First-principles data

When SrLaFeMoO6 (space group P21) (wavelength: 633, thickness: 10) is calculated with DFT (r2SCAN) (remark: only rough, in a semimetal), the second-largest principal plasma energy ħω_p as a fraction of the largest is 0.94.